DFT results

We ran transition-state theory on r2SCAN+rVV10 on the reaction [C5H7O2]* + MoCl5 → Cl* + [C5H7O2]MoCl4* at a full inhibitor layer of acetylacetone (enol) (bound by Hacac → C5H7O2* + ½ H2; 2.5 per nm²) on bare Ru(0001) slab (1.57 nm² cell, gas at 10 Pa) (remark: not checked against measurements; from a constrained structure, not a true saddle; the adsorbed precursor is ionized, so this holds only at about one per cell; the top may be a constrained point on the way into the layer; with estimated vibrations) and found that its Arrhenius parameter Ea for the rate constant from the adsorbed state at 400 °C is 0.50 eV, its log10 of the attempt frequency for reaction from the adsorbed state in s⁻¹ at 400 °C is 12.2, its log10 k_fwd (k_fwd in s⁻¹, adsorbed reactant) at 400 °C is 8.4 and its log10 of the gross forward rate per site in s⁻¹ at 400 °C, not corrected for the reverse reaction is 4.1. We ran transition-state theory on HSE06-D3(BJ)//r2SCAN+rVV10 on the reaction O-H* + Ru(EtCp)2 → O-Ru(EtCp)* + EtCpH (Ru(EtCp)2 = bis(ethylcyclopentadienyl)ruthenium) at a full inhibitor layer of trimethoxy(propyl)silane (bound by Si(nPr)(OMe)3 + H* → SiC5H13O2* + CH4O; 2.3 per nm²) on hydroxylated m-ZrO2(-111) with 4.5 bridging OH/nm² (1.33 nm² cell, gas at 10 Pa) (remark: not checked against measurements; from a constrained structure, not a true saddle; with estimated vibrations) and found that its Arrhenius parameter Ea for the rate constant from the adsorbed state at 250 °C is 4.77 eV, its log10 k_fwd (k_fwd in s⁻¹, adsorbed reactant) at 250 °C is -33.5 and its log10 of the reactive sticking probability at 250 °C is -45.3. We ran transition-state theory on r2SCAN+rVV10 on the reaction N-H* + Ru(EtCp)2 → N-Ru(EtCp)* + EtCpH (Ru(EtCp)2 = bis(ethylcyclopentadienyl)ruthenium) at a full inhibitor layer of benzotriazole (bound by benzotriazole + NH2* → C6H4N3* + NH3; 3.4 per nm²), less one molecule per cell, on amorphous Si3N4 with surface densities of 4.3 NH2 and 4.3 NH per nm² (1.16 nm² cell, gas at 10 Pa) (remark: not checked against measurements; its edge-sharing tetrahedra may be unusually reactive; one patch of a glass that a learned potential made; the slab has a lower form; with estimated vibrations) and found that its Arrhenius parameter Ea for the rate constant from the adsorbed state at 250 °C is 2.89 eV, its log10 of the attempt frequency for reaction from the adsorbed state in s⁻¹ at 250 °C is 12.9, its log10 k_fwd (k_fwd in s⁻¹, adsorbed reactant) at 250 °C is -14.9, its log10(k_rev/s⁻¹) at 250 °C is 5.9, its Arrhenius activation energy for desorption of the gaseous product at 250 °C is 0.77 eV and its log10 of the attempt frequency for desorption of the volatile product in s⁻¹ at 250 °C is 18.4. We ran transition-state theory on optB88-vdW//r2SCAN+rVV10 on the reaction O-H* + Hf(OiPr)4 → O-Hf(OiPr)3* + iPrOH (Hf(OiPr)4 = tetraisopropoxohafnium) on model SiOCH: methylated a-SiO2, 2.8 Si-CH3 nm⁻², 1.4 OH nm⁻² (1.45 nm² cell, gas at 10 Pa) (remark: r2SCAN+rVV10 missed its lab check on sticking probabilities; one patch of a glass that a learned potential made; the slab may have a lower form) and found that its Arrhenius parameter Ea for the rate constant from the adsorbed state at 250 °C is 0.02 eV, its log10 k_fwd (k_fwd in s⁻¹, adsorbed reactant) at 250 °C is 12.9, its log10(k_rev/s⁻¹) at 250 °C is 7.7 and its log10 of the reactive sticking probability at 250 °C is 0.0. We ran transition-state theory on HSE06-D3(BJ)//r2SCAN+rVV10 on the reaction C3H9OSi* + H2 → C3H10OSi + H* at a full inhibitor layer of (dimethylamino)trimethylsilane (bound by SiMe3(NMe2) + H* → SiC3H9* + C2H7N; 2.5 per nm²) on a-HfO2 with a surface OH coverage of 6.7 per nm² (1.19 nm² cell, gas at 10 Pa) (remark: r2SCAN+rVV10 missed its lab check on layers' densities and losses; one patch of a glass that a learned potential made) and found that its Arrhenius parameter Ea for the rate constant from the adsorbed state at 250 °C is 1.66 eV, its log10 k_fwd (k_fwd in s⁻¹, adsorbed reactant) at 250 °C is -5.7, its log10(k_rev/s⁻¹) at 250 °C is 12.1 and its log10 of the reactive sticking probability at 250 °C is -18.4. When the reaction Ru(EtCp)2 → C14H17Ru* + H* (by C-H scission; Ru(EtCp)2 = bis(ethylcyclopentadienyl)ruthenium) at a full inhibitor layer of (dimethylamino)trimethylsilane (bound by SiMe3(NMe2) → SiC5H14N* + ½ H2; 2.0 per nm²) on bare W(110) (1.48 nm² cell, gas at 10 Pa) is calculated with transition-state theory on r2SCAN+rVV10 (remark: not checked against measurements; the inhibitors move aside, over an unknown barrier; with estimated vibrations), the Arrhenius parameter Ea for the rate constant from the adsorbed state at 250 °C is 1.17 eV, the log10 of the attempt frequency for reaction from the adsorbed state in s⁻¹ at 250 °C is 12.6, the log10 k_fwd (k_fwd in s⁻¹, adsorbed reactant) at 250 °C is 1.4, the log10(k_rev/s⁻¹) at 250 °C is -1.6 and the log10 of the reactive sticking probability at 250 °C is -11.7. When the reaction O-H* + HfCl4 → O-HfCl3* + HCl at a full inhibitor layer of (dimethylamino)trimethylsilane (bound by SiMe3(NMe2) + H* → SiC3H9* + C2H7N; 2.7 per nm²), less one molecule per cell, on OH-terminated a-MoO3 (4.1 OH/nm²) as a model for molybdenum native oxide (1.46 nm² cell, gas at 10 Pa) is calculated with transition-state theory on r2SCAN+rVV10 (remark: not checked against measurements; a surface atom is drawn up, over an unknown barrier; an unconfirmed saddle; one patch of a glass that a learned potential made; with estimated vibrations), the Arrhenius parameter Ea for the rate constant from the adsorbed state at 250 °C is 0.68 eV, the log10 of the attempt frequency for reaction from the adsorbed state in s⁻¹ at 250 °C is 13.1, the log10 k_fwd (k_fwd in s⁻¹, adsorbed reactant) at 250 °C is 6.5, the log10(k_rev/s⁻¹) at 250 °C is 12.3 and the log10 of the reactive sticking probability at 250 °C is -0.2. We ran transition-state theory on optB88-vdW//r2SCAN+rVV10 on the reaction [C2H5O]* + Ru(EtCp)2 → EtCp* + [C2H5O]Ru(EtCp) (Ru(EtCp)2 = bis(ethylcyclopentadienyl)ruthenium) at a full inhibitor layer of ethanol (bound by EtOH → C2H5O* + ½ H2; 6.7 per nm²), less one molecule per cell, on clean (100) surface of TiN (1.78 nm² cell, gas at 10 Pa) (remark: not checked against measurements; a lower path may exist; from a constrained structure, not a true saddle; its electronic state is in doubt; with estimated vibrations) and found that its Arrhenius parameter Ea for the rate constant from the adsorbed state at 250 °C is 5.98 eV and its log10 k_fwd (k_fwd in s⁻¹, adsorbed reactant) at 250 °C is -44.1. We ran transition-state theory on rev-vdW-DF2//r2SCAN+rVV10 on the reaction MoO2Cl2 → MoOCl2* + O* at a full inhibitor layer of HCOOH (bound by HCOOH → CHO2* + ½ H2; 7.2 per nm²) on bare Mo(110) slab (1.54 nm² cell, gas at 10 Pa) (remark: not checked against measurements; from a constrained structure, not a true saddle; the adsorbed precursor is ionized, so this holds only at about one per cell; with estimated vibrations) and found that its Arrhenius parameter Ea for the rate constant from the adsorbed state at 400 °C is 0.62 eV, its log10 k_fwd (k_fwd in s⁻¹, adsorbed reactant) at 400 °C is 6.8 and its log10 of the gross forward rate per site in s⁻¹ at 400 °C, not corrected for the reverse reaction is -1.8. We ran transition-state theory on rev-vdW-DF2//r2SCAN+rVV10 on the reaction HfCl4 → HfCl3* + Cl* at a full inhibitor layer of diethyl sulfide (bound by Et2S → C4H9S* + ½ H2; 2.7 per nm²), less one molecule per cell, on bare Cu(111) slab (1.48 nm² cell, gas at 10 Pa) (remark: not checked against measurements; the inhibitors move aside, over an unknown barrier; with estimated vibrations) and found that its Arrhenius parameter Ea for the rate constant from the adsorbed state at 250 °C is 0.26 eV, its log10 k_fwd (k_fwd in s⁻¹, adsorbed reactant) at 250 °C is 10.6, its log10(k_rev/s⁻¹) at 250 °C is 11.4 and its log10 of the gross forward rate per site in s⁻¹ at 250 °C, not corrected for the reverse reaction is 4.1. When the reaction O-H* + Hf(NMe2)4 → O-Hf(NMe2)3* + HNMe2 (Hf(NMe2)4 = tetrakis(dimethylamido)hafnium) at a full inhibitor layer of acetylacetone (enol) (bound by Hacac + OH* → C5H7O2* + H2O; 3.6 per nm²), less one molecule per cell, on a-Al2O3 with a surface OH coverage of 7.2 per nm² (1.11 nm² cell, gas at 10 Pa) is calculated with transition-state theory on rev-vdW-DF2//r2SCAN+rVV10 (remark: not checked against measurements; an unconfirmed saddle; one patch of a glass that a learned potential made; the slab has a lower form; with estimated vibrations), the Arrhenius parameter Ea for the rate constant from the adsorbed state at 250 °C is 1.49 eV, the log10 k_fwd (k_fwd in s⁻¹, adsorbed reactant) at 250 °C is -6.8, the log10(k_rev/s⁻¹) at 250 °C is 11.4 and the log10 of the reactive sticking probability at 250 °C is -21.0. When the reaction HfCl4 → HfCl3* + Cl* at a full inhibitor layer of (dimethylamino)trimethylsilane (bound by SiMe3(NMe2) → SiC5H14N* + ½ H2; 1.8 per nm²) on bare Pt(111) slab (1.67 nm² cell, gas at 10 Pa) is calculated with transition-state theory on r2SCAN+rVV10 (remark: not checked against measurements; from a constrained structure, not a true saddle; the inhibitors move aside, over an unknown barrier; the top may be a constrained point on the way into the layer; with estimated vibrations), the Arrhenius parameter Ea for the rate constant from the adsorbed state at 250 °C is 0.41 eV, the log10 of the attempt frequency for reaction from the adsorbed state in s⁻¹ at 250 °C is 12.1, the log10 k_fwd (k_fwd in s⁻¹, adsorbed reactant) at 250 °C is 8.1, the log10(k_rev/s⁻¹) at 250 °C is -0.1 and the log10 of the gross forward rate per site in s⁻¹ at 250 °C, not corrected for the reverse reaction is -0.5. We ran transition-state theory on optB88-vdW//r2SCAN+rVV10 on the reaction CoCp2 → C10H9Co* + H* (by C-H scission; CoCp2 = bis(cyclopentadienyl)cobalt) at a full inhibitor layer of bis(dimethylamino)dimethylsilane (bound by SiMe2(NMe2)2 → SiC6H17N2* + ½ H2; 0.7 per nm²) on bare Co(0001) slab (1.47 nm² cell, gas at 10 Pa) (remark: not checked against measurements; its electronic state is in doubt; with estimated vibrations) and found that its Arrhenius parameter Ea for the rate constant from the adsorbed state at 250 °C is 0.12 eV, its log10 k_fwd (k_fwd in s⁻¹, adsorbed reactant) at 250 °C is 10.0, its log10(k_rev/s⁻¹) at 250 °C is 5.5 and its log10 of the reactive sticking probability at 250 °C is 0.0. When the reaction Hf(NMe2)4 → Hf(NMe2)3* + NMe2* (Hf(NMe2)4 = tetrakis(dimethylamido)hafnium) at a full inhibitor layer of (dimethylamino)trimethylsilane (bound by SiMe3(NMe2) → SiC3H9* + C2H6N*; 1.3 per nm²), less one molecule per cell, on bare TiSi2(001) in the C54 phase (1.57 nm² cell, gas at 10 Pa) is calculated with transition-state theory on rev-vdW-DF2//r2SCAN+rVV10 (remark: not checked against measurements; the slab has a lower form; with estimated vibrations), the Arrhenius parameter Ea for the rate constant from the adsorbed state at 250 °C is 0.24 eV, the log10 k_fwd (k_fwd in s⁻¹, adsorbed reactant) at 250 °C is 10.8, the log10(k_rev/s⁻¹) at 250 °C is 8.2 and the log10 of the gross forward rate per site in s⁻¹ at 250 °C, not corrected for the reverse reaction is 4.1. When the reaction O-H* + MoOCl4 → O-MoOCl3* + HCl on OH-terminated 4H-SiC(0001) (one OH per surface Si atom) (0.98 nm² cell, gas at 10 Pa) is calculated with transition-state theory on HSE06-D3(BJ)//r2SCAN+rVV10 (remark: r2SCAN+rVV10 missed its lab check on sticking probabilities; a higher saddle may lie on the way; an electron probably moves on adsorption; its electronic state is in doubt; on the hexagonally stacked one of this polytype's two terraces), the Arrhenius parameter Ea for the rate constant from the adsorbed state at 250 °C is 1.05 eV and the log10 k_fwd (k_fwd in s⁻¹, adsorbed reactant) at 250 °C is 1.1. When the reaction O-H* + Ru(EtCp)2 → O-Ru(EtCp)* + EtCpH (Ru(EtCp)2 = bis(ethylcyclopentadienyl)ruthenium) at a full inhibitor layer of ethanol (bound by EtOH + OH* → C2H5O* + H2O; 4.7 per nm²), less one molecule per cell, on a-Ta2O5 with a surface OH coverage of 4.7 per nm² (1.27 nm² cell, gas at 10 Pa) is calculated with transition-state theory on HSE06-D3(BJ)//r2SCAN+rVV10 (remark: not checked against measurements; from a constrained structure, not a true saddle; one patch of a glass that a learned potential made; the slab has a lower form; with estimated vibrations), the Arrhenius parameter Ea for the rate constant from the adsorbed state at 250 °C is 2.00 eV, the log10 k_fwd (k_fwd in s⁻¹, adsorbed reactant) at 250 °C is -7.2, the log10(k_rev/s⁻¹) at 250 °C is 10.2 and the log10 of the reactive sticking probability at 250 °C is -17.5. We ran transition-state theory on HSE06-D3(BJ)//r2SCAN+rVV10 on the reaction O-H* + Ru(tmm)(CO)3 → O-Ru(CO)3(tmm·H)* (Ru(tmm)(CO)3 = tricarbonyl(trimethylenemethane)ruthenium) on amorphous InGaZnO4 with 6.9 OH per nm² (1.16 nm² cell, gas at 10 Pa) (remark: r2SCAN+rVV10 missed its lab check on sticking probabilities; a lower path may exist; one patch of a glass that a learned potential made; the saddle may be that of another motion; the slab has a lower form) and found that its Arrhenius parameter Ea for the rate constant from the adsorbed state at 250 °C is 1.20 eV, its log10 k_fwd (k_fwd in s⁻¹, adsorbed reactant) at 250 °C is 0.8, its log10(k_rev/s⁻¹) at 250 °C is 3.3 and its log10 of the gross forward rate per site in s⁻¹ at 250 °C, not corrected for the reverse reaction is -4.6.